First-principles data

SrCaF4 (space group P4/mmm) | PBEsol's harmonic phonons | band gap shift due to zero-point motion in a fixed cell: -692 meV | ΔE_g(300 K) at fixed lattice parameters: -942 meV